Simulation summary

Q: What does r2SCAN meta-GGA give for the (11-20) facet of KTiS<sub>2</sub> (#160) (5.3 Å film)?
A: The nearest-neighbor distance averaged over all atoms is 2.554 angstrom, the vertical distance between the film's topmost and bottommost nuclei is 4.793 angstrom and the shortest interatomic contact is 2.323 angstrom.

Q: What does r2SCAN meta-GGA give for the (001) facet of La<sub>2</sub>GaTe (#63) (4.4 Å film)?
A: The nearest-neighbor distance averaged over all atoms is 2.929 angstrom, the vertical distance between the film's topmost and bottommost nuclei is 2.853 angstrom and the shortest interatomic contact is 2.565 angstrom.

Q: What does r2SCAN meta-GGA give for the (010) surface of HfPTe (Immm) (11.1 Å film)?
A: The nearest-neighbor distance averaged over all atoms is 2.599 angstrom, the vertical distance between the film's topmost and bottommost nuclei is 10.53 angstrom and the shortest interatomic contact is 2.233 angstrom.

Task: estimate the DFT (PBEsol) result for a thin film exposing the (11-20) face of AuBi<sub>2</sub>As (about 10 Å thick (on the ordered crystal's own axes), with Ag for the outermost Au).
Answer: nearest-neighbor distance averaged over all atoms 2.825 angstrom, thickness d from the bottommost to the topmost atom 8.305 angstrom and nearest-neighbor distance between a substituted site and the rest of the film 2.885 angstrom